Computed values

zinc blende Si0.5Ge0.5, Pd dopant on a Si site, an ordered alloy, charge -1, spin 1/2, about C1 symmetry, nucleus: Si with 4 Ge at 2.40 to 2.41 Å, 3.79 Å from the atom with the most spin
functional: PBEsol on HSE06 geometries
remark: not the lowest state that a search found; the ground state is unsure; sensitive to the k-mesh
net spin on the atom (in its Voronoi cell): 0.028 electrons

monoclinic HfO2, Ti dopant on a Hf site paired with a Si dopant on a Hf site, charge +1, spin 1/2, about C1 symmetry, nucleus: Hf with 7 O at 2.05 to 2.23 Å, 3.71 Å from the atom with the most spin
functional: r2SCAN on HSE06 geometries
remark: a lower, rearranged state exists
net spin on the atom (in its Voronoi cell): -0.004 electrons

α-Al2O3 (No. 167), Na dopant on an Al site, charge -1, spin 1/2, about C1 symmetry, nucleus: Al with 6 O at 1.78 to 2.03 Å, 1.96 Å from the atom with the most spin
functional: r2SCAN on HSE06 geometries
net spin on the atom (in its Voronoi cell): -0.006 electrons

4H-SiC (P63mc), B on C's site next to Ge on Si's site, 4H polytype, charge +1, spin 1, on the hexagonal site of Si and the quasi-cubic site of C, about C1 symmetry, nucleus: C with 4 Si at 1.88 to 1.90 Å, 3.04 Å from the atom with the most spin
functional: r2SCAN on HSE06 geometries
remark: the ground state is unsure
net spin on the atom (in its Voronoi cell): 0.078 electrons

monoclinic ZrO2 (No. 14), Ga dopant on a Zr site paired with a Cl dopant on an O site, charge -1, spin 1/2, on the O site with 3 Zr at a mean 2.09 Å, about C1 symmetry, nucleus: Zr with 6 O at 2.12 to 2.29 Å and 1 Cl at 2.51 Å, with the most spin
functional: DFT-HSE06
remark: this charge is never the stable one
net spin on the atom (in its Voronoi cell): 0.364 electrons
net s spin on the atom (in its PAW sphere): 0.030 electrons
net d spin on the atom (in its PAW sphere): 0.268 electrons

HfZrO4 (Pc), N on O's site next to Ti on Hf's site, polar orthorhombic phase, Hf and Zr in alternate (001) planes, charge 0, spin 1/2, on the O site with 2 Hf and 1 Zr at a mean 2.11 Å, about C1 symmetry, nucleus: Hf with 6 O at 2.03 to 2.27 Å and 1 N at 2.26 Å, 2.26 Å from the atom with the most spin
functional: PBEsol on HSE06 geometries
remark: this charge is never the stable one
net spin on the atom (in its Voronoi cell): -0.005 electrons

Si-I, Cu interstitial defect paired with substitutional Ge, charge 0, spin 1/2, about C2v symmetry, nucleus: Si with 3 Si at 2.35 to 2.38 Å, 1 Ge at 2.44 Å and 1 Cu at 2.45 Å, 2.45 Å from the atom with the most spin, mean of 2 alike
functional: DD-PBE0 on HSE06 geometries
remark: probably depends on the cell's size
net spin on the atom (in its Voronoi cell): 0.016 electrons

w-AlN, vacancy on the N sublattice paired with a Ge dopant on an Al site, charge -1, spin 1/2, about Cs symmetry, nucleus: Al with 4 N at 1.86 to 1.90 Å, 5.27 Å from the atom with the most spin, mean of 2 alike
functional: PBEsol on HSE06 geometries
remark: this charge is never the stable one
net spin on the atom (in its Voronoi cell): 0.007 electrons

A-type La2O3, Mn dopant on a La site, charge +2, spin 1, about C3v symmetry, nucleus: Mn with 4 O at 1.68 to 1.73 Å, part of the defect and with the most spin
functional: PBEsol on HSE06 geometries
net spin on the atom (in its Voronoi cell): 1.602 electrons

α-quartz SiO2 (P3221), Al on Si's site next to S on O's site, charge +2, spin 1/2, about C1 symmetry, nucleus: S with 1 O at 1.58 Å and 1 Si at 2.35 Å, part of the defect and with the most spin
functional: DD-PBE0 on HSE06 geometries
net spin on the atom (in its Voronoi cell): 0.754 electrons

zinc blende InP (No. 216), H interstitial defect paired with a B dopant on an In site, charge 0, spin 1/2, about C3v symmetry, nucleus: In with 4 P at 2.55 to 2.58 Å, 6.67 Å from the atom with the most spin, mean of 3 alike
functional: DFT-HSE06
remark: this charge is never the stable one
net spin on the atom (in its Voronoi cell): 0.008 electrons
net s spin on the atom (in its PAW sphere): 0.003 electrons
net p spin on the atom (in its PAW sphere): 0.005 electrons
net d spin on the atom (in its PAW sphere): 0.001 electrons

zinc blende GaAs, Ir dopant on a Ga site, charge +1, spin 1/2, about C3v symmetry, nucleus: Ga with 4 As at 2.45 to 2.46 Å, 7.02 Å from the atom with the most spin, mean of 3 alike
functional: PBEsol on HSE06 geometries
remark: sensitive to the k-mesh
net spin on the atom (in its Voronoi cell): 0.004 electrons

Si2N2O (No. 36), vanadium dopant on a Si site, charge -1, spin 1, about C1 symmetry, nucleus: Si with 1 O at 1.63 Å and 3 N at 1.67 to 1.74 Å, 3.0 Å from the atom with the most spin
functional: DFT-HSE06
net spin on the atom (in its Voronoi cell): 0.008 electrons
net s spin on the atom (in its PAW sphere): 0.002 electrons
net p spin on the atom (in its PAW sphere): 0.003 electrons
net d spin on the atom (in its PAW sphere): 0.001 electrons

β-Ga2O3, N dopant on an O site paired with a Mg dopant on a Ga site, charge +3, spin 1/2, on the O site with 3 Ga at a mean 1.91 Å and the Ga site with 6 O at a mean 2.00 Å, about C1 symmetry, nucleus: Mg with 5 O at 1.93 to 2.17 Å, part of the defect, 2.62 Å from the atom with the most spin
functional: DFT-HSE06
net spin on the atom (in its Voronoi cell): 0.005 electrons
net d spin on the atom (in its PAW sphere): 0.001 electrons

zinc blende GaP, Cu dopant on a Ga site, charge -1, spin 1/2, about C1 symmetry, nucleus: Ga with 4 P at 2.36 to 2.38 Å, 3.75 Å from the atom with the most spin, mean of 2 alike
functional: r2SCAN on HSE06 geometries
net spin on the atom (in its Voronoi cell): 0.017 electrons

wurtzite GaN (P63mc), interstitial Rh, charge 0, spin 1/2, about C1 symmetry, nucleus: Rh with 3 N at 1.92 to 2.29 Å and 5 Ga at 2.21 to 2.62 Å, part of the defect and with the most spin
functional: r2SCAN on HSE06 geometries
net spin on the atom (in its Voronoi cell): 0.559 electrons

cubic Y2O3, vacancy on the O sublattice paired with a Ca dopant on an Y site, charge 0, spin 1/2, on the Y site with 6 O at a mean 2.28 Å, about C1 symmetry, nucleus: Y with 5 O at 2.22 to 2.30 Å, with the most spin
functional: DD-PBE0 on HSE06 geometries
net spin on the atom (in its Voronoi cell): 0.231 electrons

diamond-cubic Ge, substitutional S paired with substitutional Ga, at the measured lattice, charge 0, spin 1/2, about C3v symmetry, nucleus: Ge with 4 Ge at 2.45 to 2.46 Å, 2.45 Å from the atom with the most spin, mean of 6 alike
functional: DFT-HSE06
remark: the cell is far too small for this state; sensitive to the k-mesh
net spin on the atom (in its Voronoi cell): 0.016 electrons
net s spin on the atom (in its PAW sphere): 0.002 electrons
net p spin on the atom (in its PAW sphere): 0.002 electrons
net d spin on the atom (in its PAW sphere): 0.002 electrons

rutile GeO2, Cu dopant on a Ge site, charge -2, spin 1/2, about C2h symmetry, nucleus: Cu with 6 O at 1.95 to 2.05 Å, part of the defect and with the most spin
functional: DFT-HSE06
net spin on the atom (in its Voronoi cell): 0.800 electrons
net s spin on the atom (in its PAW sphere): 0.008 electrons
net p spin on the atom (in its PAW sphere): -0.002 electrons
net d spin on the atom (in its PAW sphere): 0.801 electrons

rutile TiO2 (No. 136), Os dopant on a Ti site, charge -1, spin 1/2, about C2h symmetry, nucleus: Os with 6 O at 2.00 to 2.06 Å, part of the defect and with the most spin
functional: PBEsol on HSE06 geometries
net spin on the atom (in its Voronoi cell): 0.667 electrons

hafnon (HfSiO4), vacancy on the O sublattice paired with an Y dopant on a Hf site, charge 0, spin 1/2, about Cs symmetry, nucleus: Hf with 7 O at 2.06 to 2.24 Å, 3.14 Å from the atom with the most spin
functional: DFT-HSE06
remark: this charge is never the stable one
net spin on the atom (in its Voronoi cell): 0.039 electrons
net p spin on the atom (in its PAW sphere): 0.001 electrons
net d spin on the atom (in its PAW sphere): 0.015 electrons

c-In2O3, F interstitial defect paired with a Hf dopant on an In site, charge +1, spin 1/2, on the In site with 6 O at a mean 2.19 Å, about C1 symmetry, nucleus: In with 6 O at 2.11 to 2.34 Å, 2.34 Å from the atom with the most spin
functional: r2SCAN on HSE06 geometries
remark: a lower, rearranged state exists
net spin on the atom (in its Voronoi cell): -0.003 electrons

rutile SnO2, In dopant on a Sn site paired with an In dopant on a Sn site, charge 0, spin 1, about Cs symmetry, nucleus: Sn with 6 O at 2.01 to 2.13 Å, 2.13 Å from the atom with the most spin
functional: r2SCAN on HSE06 geometries
net spin on the atom (in its Voronoi cell): -0.008 electrons

β-Si3N4, Si-on-N antisite defect paired with a Hf dopant on a Si site, charge 0, spin 1/2, on the N site with 3 Si at a mean 1.74 Å, about C1 symmetry, nucleus: Si with 3 N at 1.74 to 1.76 Å and 1 Si at 2.35 Å, 2.35 Å from the atom with the most spin
functional: DFT-HSE06
net spin on the atom (in its Voronoi cell): 0.014 electrons
net s spin on the atom (in its PAW sphere): -0.002 electrons
net p spin on the atom (in its PAW sphere): -0.003 electrons
net d spin on the atom (in its PAW sphere): 0.004 electrons

InGaZnO4 (P2/m), N on O's site next to W on In's site, Ga and Zn ordered in rows, charge +1, spin 1/2, on the In site with 6 O at a mean 2.19 Å and the O site with 1 Ga and 3 In at a mean 2.15 Å, about Cs symmetry, nucleus: W with 1 N at 1.80 Å and 5 O at 2.02 to 2.33 Å, part of the defect and with the most spin
functional: DD-PBE0 on HSE06 geometries
remark: sensitive to the k-mesh
net spin on the atom (in its Voronoi cell): 0.786 electrons

C (Fd-3m), Be on C's site next to Ge on C's site, charge -1, spin 1/2, about C3v symmetry, nucleus: C with 4 C at 1.53 to 1.55 Å, 4.95 Å from the atom with the most spin, mean of 3 alike
functional: r2SCAN on HSE06 geometries
net spin on the atom (in its Voronoi cell): 0.017 electrons